MgCd4Se5 in R3m
functional: GW (G0W0 from r2SCAN)
calculated band gap: 2.04 eV